* HfI4 (C2/c), I vacancy, site 8f at 0.05 0.37 0.12: r2SCAN+rVV10 with HSE06 band edges transition level above valence band (+1/0) 1.89 eV, transition level below conduction band (+1/0) 0.97 eV, transition level above valence band (0/-1) 2.61 eV, transition level below conduction band (0/-1) 0.26 eV
* LaY3O6 (C2), Mg on La's site, site 2a at 0 0 0: r2SCAN with HSE06 band edges transition level above valence band (0/-1) 1.14 eV, transition level below conduction band (0/-1) 4.05 eV
* MgO (magnesium oxide) (Fm-3m), lithium incorporated on the magnesium sublattice adjacent to lithium incorporated on the magnesium sublattice: r2SCAN transition level above valence band (0/-1) 0.19 eV, transition level above valence band (-1/-2) 0.59 eV
* MgBeS2 (I-42d), sulfur vacancy defect: HSE06 transition level above valence band (+2/+1) 2.19 eV, transition level below conduction band (+2/+1) 1.99 eV, transition level above valence band (+1/0) 2.42 eV, transition level below conduction band (+1/0) 1.76 eV
* Ti3O3N2 (Cm), chlorine incorporated on the oxygen sublattice, at (0.91, 0, 0.56), Wyckoff 2a: HSE06 transition level above valence band (+1/0) 2.96 eV, transition level below conduction band (+1/0) 0.01 eV
* Mg2Ti3O8 (P63mc), fluorine incorporated on the oxygen sublattice, 6c lattice site at (0.16, 0.84, 0.27) in reduced coordinates: r2SCAN with HSE06 band edges (remark: further charges may be stable) transition level above valence band (+1/0) 3.56 eV, transition level below conduction band (+1/0) 0.83 eV
* theta-alumina, aluminum vacancy defect: HSE06 transition level above valence band (0/-1) 1.17 eV, transition level below conduction band (0/-1) 5.40 eV, transition level above valence band (-1/-2) 1.88 eV, transition level below conduction band (-1/-2) 4.69 eV
* AgGaGeS4 (AGGS) (I-4), praseodymium incorporated on the silver sublattice: r2SCAN with HSE06 band edges (remark: 4f levels left out) transition level above valence band (+2/0) 1.53 eV, transition level below conduction band (+2/0) 1.55 eV, transition level above valence band (0/-2) 2.51 eV, transition level below conduction band (0/-2) 0.56 eV
* GaTeCl (Pnnm), chlorine-on-tellurium antisite defect: r2SCAN+rVV10 with HSE06 band edges transition level above valence band (+1/-1) 1.62 eV, transition level below conduction band (+1/-1) 1.41 eV
* h-boron nitride (P63/mmc), nitrogen-on-boron antisite defect adjacent to a boron vacancy defect: r2SCAN (remark: N_B–v_B(+2) may not be converged) transition level above valence band (+2/+1) 0.77 eV
* BaZnF4 (barium zinc fluoride) (Cmc21), barium vacancy defect: r2SCAN with HSE06 band edges (remark: further charges may be stable) transition level above valence band (-1/-2) 2.23 eV, transition level below conduction band (-1/-2) 4.90 eV
* SrCaTeSe (R3m), Te vacancy: DD-RSH-CAM (remark: further charges may be stable) transition level above valence band (+2/+1) 1.53 eV, transition level below conduction band (+2/+1) 1.38 eV, transition level above valence band (+1/0) 2.37 eV, transition level below conduction band (+1/0) 0.54 eV
* Zr3GeO8 (I-42m), O vacancy, site 8i at 0.21 0.21 0.41: DD-RSH-CAM transition level above valence band (+2/0) 3.85 eV, transition level below conduction band (+2/0) 2.89 eV, transition level above valence band (0/-1) 5.84 eV, transition level below conduction band (0/-1) 0.90 eV
* delafossite AgRhO2 (R-3m), interstitial Ag: r2SCAN with HSE06 band edges transition level above valence band (+1/0) 2.05 eV, transition level below conduction band (+1/0) 0.06 eV
* SnGeO4 (Cmmm), germanium-on-tin antisite defect: r2SCAN with HSE06 band edges transition level above valence band (+1/0) 0.58 eV, transition level below conduction band (+1/0) 2.39 eV
* Sr3Ta6Si4O26 (P-62m), hydrogen in an interstitial position: HSE06 transition level above valence band (+1/-1) 4.41 eV, transition level below conduction band (+1/-1) 0.30 eV
* quartz (silica) (P3221), boron incorporated on the silicon sublattice adjacent to carbon incorporated on the silicon sublattice: r2SCAN transition level above valence band (0/-1) 2.29 eV
* Li2MgSi (P-43m), magnesium self-interstitial: HSE06 (remark: further charges may be stable) transition level above valence band (+2/+1) 0.42 eV, transition level below conduction band (+2/+1) 0.07 eV, transition level above valence band (+1/0) 0.48 eV, transition level below conduction band (+1/0) 0.02 eV
* olivine-type Mg2GeS4, sulfur vacancy defect, 8d: 0.17, 0.52, 0.25: DD-RSH-CAM (remark: further charges may be stable) transition level above valence band (+2/+1) 1.57 eV, transition level below conduction band (+2/+1) 2.69 eV, transition level above valence band (+1/0) 1.70 eV, transition level below conduction band (+1/0) 2.56 eV
* CdBeTe2 (I-42d), cadmium-on-tellurium antisite defect: HSE06 transition level above valence band (+2/+1) 1.09 eV, transition level below conduction band (+2/+1) 1.64 eV, transition level above valence band (+1/0) 1.19 eV, transition level below conduction band (+1/0) 1.54 eV, transition level above valence band (0/-1) 1.80 eV, transition level below conduction band (0/-1) 0.93 eV
* Y2S3 (Pnma), Fe on Y's site, site 4c at 0.01 0.25 0.19: r2SCAN with HSE06 band edges transition level above valence band (+2/0) 0.24 eV, transition level below conduction band (+2/0) 1.22 eV, transition level above valence band (0/-1) 0.95 eV, transition level below conduction band (0/-1) 0.50 eV
* Sr3SbBO3 (P63/mmc), Sb on O's site: r2SCAN with HSE06 band edges transition level above valence band (+3/+2) 0.20 eV, transition level below conduction band (+3/+2) 2.72 eV, transition level above valence band (+2/+1) 0.64 eV, transition level below conduction band (+2/+1) 2.29 eV, transition level above valence band (+1/0) 1.77 eV, transition level below conduction band (+1/0) 1.16 eV
* Ca4GeP4 (P42/nmc), phosphorus-on-germanium antisite defect: r2SCAN with HSE06 band edges (remark: further charges may be stable) transition level above valence band (+1/0) 0.78 eV, transition level below conduction band (+1/0) 0.03 eV
* L-Mg2NF, fluorine self-interstitial: r2SCAN with HSE06 band edges transition level above valence band (0/-1) 1.17 eV, transition level below conduction band (0/-1) 2.43 eV
* HgZnS2 (Pmn21), mercury self-interstitial: HSE06 (remark: further charges may be stable) transition level above valence band (+2/0) 1.42 eV, transition level below conduction band (+2/0) 0.07 eV
* Cu4SnP10 (R3m), copper vacancy defect, on the 9b lattice site at 0.16, 0.84, 0.21: HSE06 transition level above valence band (0/-1) 0.02 eV, transition level below conduction band (0/-1) 1.02 eV
* In2AlN3 (Cmc21), indium vacancy defect: HSE06 (remark: further charges may be stable) transition level above valence band (-1/-2) 1.68 eV, transition level below conduction band (-1/-2) 0.38 eV
* Si2ON2 (Cmc21), C on O's site: r2SCAN with HSE06 band edges transition level above valence band (-1/-2) 4.96 eV, transition level below conduction band (-1/-2) 1.64 eV
* ZrO2 (zirconia) (P42/nmc), aluminum in an interstitial position: HSE06 (remark: further charges may be stable) transition level above valence band (+3/+1) 5.01 eV, transition level below conduction band (+3/+1) 0.72 eV
* Mg3TeSe2 (Cc), tellurium vacancy defect: r2SCAN+rVV10 with HSE06 band edges (remark: further charges may be stable) transition level above valence band (+2/0) 1.73 eV, transition level below conduction band (+2/0) 1.52 eV, transition level above valence band (0/-1) 3.10 eV, transition level below conduction band (0/-1) 0.14 eV
* AgAlO2 (P63/mmc), Si on Al's site: r2SCAN with HSE06 band edges (remark: further charges may be stable) transition level above valence band (+1/0) 2.77 eV, transition level below conduction band (+1/0) 0.07 eV
* lapieite (CuNiSbS3), nitrogen incorporated on the sulfur sublattice, at (0.21, 0.13, 0.91), Wyckoff 4a: HSE06 transition level above valence band (0/-1) 0.02 eV, transition level below conduction band (0/-1) 1.40 eV